First-principles data

Formula & Space group & System & Theory & Remark & Result \\
\hline
SnGeSe$_{2}$ & Pmc2$_{1}$ & freestanding sheet, 2 layers & rVV10 & - & mean nearest-neighbour distance 2.671 Å; thickness d from the bottommost to the topmost atom 8.590 Å; mean spacing of neighbouring layers 5.761 Å \\
GaAlBAs$_{3}$(11$\bar{2}$0) surface & P3m1 & 3.8 Å film & r2SCAN & - & mean nearest-neighbour distance 2.188 Å; film thickness t from the outermost nuclear positions 2.627 Å; shortest nearest-neighbor distance 1.977 Å \\
Ir$_{3}$Rh(100) surface & I4/mmm & 3.8 Å film & PBEsol & - & mean nearest-neighbour distance 2.573 Å; film thickness t from the outermost nuclear positions 2.030 Å; shortest nearest-neighbor distance 2.568 Å \\
NbMoN$_{2}$(11$\bar{2}$0) surface & P$\bar{6}$m2 & 4.3 Å film & PBEsol & - & mean nearest-neighbour distance 2.077 Å; film thickness t from the outermost nuclear positions 2.756 Å; shortest nearest-neighbor distance 2.039 Å \\
Ni$_{3}$Ga & - & (111) slab, about 8 Å thick, with Ge for the outermost Ga & PBEsol & - & mean nearest-neighbour distance 2.464 Å; thickness d from the bottommost to the topmost atom 6.174 Å; nearest-neighbour distance from a substitution site to the rest of the slab 2.497 Å \\
WGe$_{2}$(110) surface & I4/mmm & 14.0 Å film & PBEsol & - & mean nearest-neighbour distance 2.600 Å; film thickness t from the outermost nuclear positions 11.92 Å; shortest nearest-neighbor distance 2.537 Å \\
TiNiSi2 & Pmmn & (100) surface, 3.8 Å film & PBEsol & - & mean nearest-neighbour distance 2.329 Å; film thickness t from the outermost nuclear positions 2.332 Å; shortest nearest-neighbor distance 2.245 Å \\
Ag(111) surface & Fm$\bar{3}$m & 4.8 Å film & PBE & - & mean nearest-neighbour distance 2.933 Å; film thickness t from the outermost nuclear positions 2.425 Å; shortest nearest-neighbor distance 2.933 Å \\
CdSnO3 & Pnma & (001) surface, 5.5 Å film & PBEsol & - & mean nearest-neighbour distance 2.055 Å; film thickness t from the outermost nuclear positions 4.534 Å; shortest nearest-neighbor distance 1.967 Å \\
LaLuO$_{3}$ & - & (11$\bar{2}$0) slab, about 8 Å thick (on the ordered crystal's own axes), with Y for the outermost La & PBE & - & mean nearest-neighbour distance 2.156 Å; thickness d from the bottommost to the topmost atom 5.862 Å; nearest-neighbour distance from a substitution site to the rest of the slab 2.124 Å \\
CuO & P42/mmc & (101) surface, 10.2 Å film & PBE & - & mean nearest-neighbour distance 1.899 Å; film thickness t from the outermost nuclear positions 8.768 Å; shortest nearest-neighbor distance 1.846 Å \\
fluorite-type AuIn$_{2}$(111) surface & - & 15.5 Å film & PBE & - & mean nearest-neighbour distance 2.888 Å; film thickness t from the outermost nuclear positions 13.50 Å; shortest nearest-neighbor distance 2.880 Å \\
TiNbO4 & Imm2 & (100) surface, 7.8 Å film & PBEsol & - & mean nearest-neighbour distance 1.840 Å; film thickness t from the outermost nuclear positions 6.169 Å; shortest nearest-neighbor distance 1.801 Å \\
CuAu-type NiPt(110) surface & - & 7.7 Å film & PBE & - & mean nearest-neighbour distance 2.592 Å; film thickness t from the outermost nuclear positions 5.704 Å; shortest nearest-neighbor distance 2.579 Å \\
CaMn$_{5}$S$_{6}$(100) surface & C2/m & 16.6 Å film & PBE & not the ground state & mean nearest-neighbour distance 2.496 Å; film thickness t from the outermost nuclear positions 15.13 Å; shortest nearest-neighbor distance 2.344 Å \\
In2GaAlN4 & Cm & (010) surface, 5.0 Å film & PBE & - & mean nearest-neighbour distance 1.942 Å; film thickness t from the outermost nuclear positions 3.582 Å; shortest nearest-neighbor distance 1.823 Å \\
tetragonal SiS$_{2}$(110) surface & I$\bar{4}$2d & 8.0 Å film & PBE & - & mean nearest-neighbour distance 2.080 Å; film thickness t from the outermost nuclear positions 7.843 Å; shortest nearest-neighbor distance 1.951 Å \\
InPb & C2/m & (010) surface, 3.4 Å film & PBEsol & - & mean nearest-neighbour distance 3.149 Å; film thickness t from the outermost nuclear positions 1.400 Å; shortest nearest-neighbor distance 3.142 Å \\
S-phase MgCuAl$_{2}$(001) surface & - & 3.5 Å film & r2SCAN & - & mean nearest-neighbour distance 2.511 Å; film thickness t from the outermost nuclear positions 2.590 Å; shortest nearest-neighbor distance 2.476 Å \\
Ti$_{3}$NbAl$_{2}$C$_{2}$(11$\bar{2}$0) surface & P3m1 & 7.7 Å film & PBE & - & mean nearest-neighbour distance 2.237 Å; film thickness t from the outermost nuclear positions 6.107 Å; shortest nearest-neighbor distance 2.009 Å \\
Al$_{4}$GeO$_{8}$(001) surface & C2/m & 15.1 Å film & PBEsol & - & mean nearest-neighbour distance 1.790 Å; film thickness t from the outermost nuclear positions 14.35 Å; shortest nearest-neighbor distance 1.718 Å \\
CoNiB2 & Pmn21 & (100) surface, 8.9 Å film & PBEsol & - & mean nearest-neighbour distance 1.922 Å; film thickness t from the outermost nuclear positions 7.380 Å; shortest nearest-neighbor distance 1.773 Å \\
CdInAlO$_{4}$(11$\bar{2}$0) surface & R3m & 5.0 Å film & PBEsol & - & mean nearest-neighbour distance 1.939 Å; film thickness t from the outermost nuclear positions 3.870 Å; shortest nearest-neighbor distance 1.767 Å \\
WSSe & R3m & freestanding sheet, 1 layer & PBE+D3(BJ) & - & mean nearest-neighbour distance 2.456 Å; thickness d from the bottommost to the topmost atom 3.264 Å; lattice constant a 3.222 Å \\